SrAu2 (space group Imma, no. 74) by PBEsol + SOC -> temperature coefficient of resistivity at 300 K 0.34 % per K, volume resistivity at 77 K 3.0 μΩ cm, 300 K resistivity of a 8 nm line along the most conductive of the three axes 24 μΩ cm, current-weighted electron mean free path at 300 K 15 nm, Drude relaxation time at 300 K 18 fs, electronic contribution to the thermal conductivity at 300 K (Wiedemann–Franz law) 54 W/m·K